DFT results

- amorphous phase of InGaZnO4 (3 K/ps quench), In atom (bonded to 5 O; 3.92 Å from the defect) at an O vacancy holding one H (charge +1; as H on metal; the missing O was bonded to 2 In, 1 Ga and 1 Zn; nearest metals In at 2.1 Å, Zn at 2.2 Å, Ga at 2.2 Å, In at 2.8 Å and Ga at 3.3 Å): HSE06 on r²SCAN geometries (remark: such values missed their lab check, which had only other elements; a learned potential made the glass; includes a lasting rearrangement of the glass) nuclear quadrupole interaction constant C_Q(¹¹⁵In) 151 MHz
- non-crystalline In-Zn oxide of metal composition In:Zn = 1:3, In atom (bonded to 5 O; to 6 O without the defect; 2.30 Å from the defect) at an O vacancy (charge +2; the missing O was bonded to 1 In and 4 Zn; nearest metals Zn at 2.0 Å, Zn at 2.0 Å, In at 2.3 Å, Zn at 2.8 Å and Zn at 2.9 Å): r2SCAN (remark: such values missed their lab check, which had only other elements; a learned potential made the glass) nuclear quadrupole interaction constant C_Q(¹¹⁵In) 150 MHz, ηQ 0.62
- a-InGaZnO (In:Ga:Zn = 3:1:1), In atom (bonded to 6 O; 3.53 Å from the defect) at an O vacancy holding one H (charge -1; as H on metal; the missing O was bonded to 2 In and 1 Ga; nearest metals Ga at 1.9 Å, In at 2.2 Å, In at 2.5 Å, In at 3.5 Å and In at 3.7 Å): HSE06 on r²SCAN geometries (remark: such values missed their lab check, which had only other elements; a learned potential made the glass; it may ionize in a larger cell; metals trap two of the electrons, and in HSE06 such forms are almost never as stable as charge +1) nuclear quadrupole interaction constant C_Q(¹¹⁵In) 174 MHz
- a-InGaZnO (In:Ga:Zn = 4:1:1), In atom (bonded to 5 O at 2.08 to 2.28 Å), pristine, quenched model 1: HSE06 on r²SCAN geometries (remark: such values missed their lab check, which had only other elements; a learned potential made the glass) nuclear quadrupole interaction constant C_Q(¹¹⁵In) -162 MHz
- a-InGaZnO (In:Ga:Zn = 3:1:2), In atom (bonded to 6 O at 2.09 to 2.32 Å), pristine, quenched model 7: LAK on r²SCAN geometries (remark: such values missed their lab check, which had only other elements; a learned potential made the glass) nuclear quadrupole interaction constant C_Q(¹¹⁵In) 232 MHz
- non-crystalline In-Zn oxide of metal composition In:Zn = 5:1, In atom (bonded to 6 O; 3.60 Å from the defect) at an O vacancy (charge +2; the missing O was bonded to 3 In; nearest metals In at 2.0 Å, In at 2.3 Å, In at 2.7 Å, In at 3.2 Å and In at 3.3 Å): HSE06 on r²SCAN geometries (remark: such values missed their lab check, which had only other elements; a learned potential made the glass) nuclear quadrupole interaction constant C_Q(¹¹⁵In) 214 MHz
- a-InGaZnO (In:Ga:Zn = 1:3:6), In atom (bonded to 4 O; to 5 O without the defect; 3.06 Å from the defect) at an O vacancy holding two H (charge +2; as one H on metal and a hydroxyl; the missing O was bonded to 1 In, 1 Ga and 2 Zn; nearest metals Ga at 1.9 Å, Zn at 2.0 Å, Zn at 2.2 Å, In at 3.1 Å and Ga at 3.5 Å): HSE06 on r²SCAN geometries (remark: such values missed their lab check, which had only other elements; a learned potential made the glass; the sign means little, as η is near 1) nuclear quadrupole interaction constant C_Q(¹¹⁵In) -357 MHz
- a-InGaZnO (In:Ga:Zn = 2:1:1), In atom (bonded to 5 O at 2.09 to 2.16 Å), pristine, quenched model 7: r2SCAN (remark: such values missed their lab check, which had only other elements; a learned potential made the glass) nuclear quadrupole interaction constant C_Q(¹¹⁵In) 175 MHz, ηQ 0.38
- a-InGaZnO (In:Ga:Zn = 2:1:2), In atom (bonded to 5 O; 2.87 Å from the defect) at interstitial H (charge +1; as a hydroxyl; nearest metals In at 2.6 Å, Zn at 2.7 Å, In at 2.7 Å, In at 2.7 Å and In at 2.8 Å): HSE06 on r²SCAN geometries (remark: such values missed their lab check, which had only other elements; a learned potential made the glass) nuclear quadrupole interaction constant C_Q(¹¹⁵In) 292 MHz
- a-In2O3, In atom (bonded to 6 O at 2.11 to 2.59 Å), pristine, quenched model 4: r²SCAN with semicore states (remark: such values missed their lab check, which had only other elements; a learned potential made the glass) nuclear quadrupole interaction constant C_Q(¹¹⁵In) 237 MHz
- non-crystalline In-Ga oxide of metal composition In:Ga = 1:2, In atom (bonded to 5 O; 3.47 Å from the defect) at interstitial H (charge -1; as H on metal; nearest metals Ga at 1.5 Å, In at 3.0 Å, In at 3.0 Å, Ga at 3.1 Å and Ga at 3.2 Å): HSE06 on r²SCAN geometries (remark: such values missed their lab check, which had only other elements; a learned potential made the glass; usually not the lowest form at this charge) nuclear quadrupole interaction constant C_Q(¹¹⁵In) -224 MHz
- amorphous In-Ga-Zn oxide (In:Ga:Zn = 5:1:3), In atom (bonded to 6 O; to 5 O without the defect; 3.45 Å from the defect) at interstitial H (charge -1; as H on metal; nearest metals In at 1.9 Å, In at 2.1 Å, Ga at 2.2 Å, Zn at 3.0 Å and Zn at 3.1 Å): HSE06 on r²SCAN geometries (remark: such values missed their lab check, which had only other elements; a learned potential made the glass; usually not the lowest form at this charge) nuclear quadrupole interaction constant C_Q(¹¹⁵In) 373 MHz
- non-crystalline In-Ga oxide of metal composition In:Ga = 1:1, In atom (bonded to 5 O; 3.80 Å from the defect) at an O vacancy holding one H (charge +1; as H on metal; the missing O was bonded to 1 In and 3 Ga; nearest metals Ga at 1.8 Å, In at 2.0 Å, Ga at 2.5 Å, Ga at 2.7 Å and Ga at 3.0 Å): HSE06 on r²SCAN geometries (remark: such values missed their lab check, which had only other elements; a learned potential made the glass) nuclear quadrupole interaction constant C_Q(¹¹⁵In) -317 MHz
- a-InGaZnO (In:Ga:Zn = 1:3:2), In atom (bonded to 5 O at 2.04 to 2.54 Å), pristine, quenched model 4: r2SCAN (remark: such values missed their lab check, which had only other elements; a learned potential made the glass) nuclear quadrupole interaction constant C_Q(¹¹⁵In) -214 MHz, ηQ 0.81
- a-InGaZnO (In:Ga:Zn = 3:2:1), In atom (bonded to 5 O at 2.08 to 2.19 Å), pristine, quenched model 1: HSE06 on r²SCAN geometries (remark: such values missed their lab check, which had only other elements; a learned potential made the glass) nuclear quadrupole interaction constant C_Q(¹¹⁵In) 198 MHz
- a-InGaZnO (In:Ga:Zn = 1:1:2), In atom (bonded to 5 O at 2.06 to 2.17 Å), pristine, quenched model 2: LAK on r²SCAN geometries (remark: such values missed their lab check, which had only other elements; a learned potential made the glass; the sign means little, as η is near 1) nuclear quadrupole interaction constant C_Q(¹¹⁵In) 131 MHz